DFT results

CeAuSn [P6₃mc] was studied in r2SCAN, where its electric field gradient V_zz at Au equals 9.78 ×10²¹ V/m², its η_Q(Au) equals 0.00, its absolute value of the nuclear quadrupole coupling constant of gold equals 129 MHz and its highest NQR transition frequency for Au equals 64.7 MHz.